DFT results

Compound, Symmetry, Case, Theory, Substitution energy [eV]
FeSi2, P4/mmm, "Co substituting for Si, 1 in 16", DFT (PBEsol), 0.87
MnGaGe, P4/nmm, "Fe substituting for Mn, 1 in 8", DFT (PBEsol), -0.06